{"formula": "Ca2CdI6", "sg": "C2/m", "case": "sheet, 2 layers", "xc": "TASK", "EA [eV]": 3.14}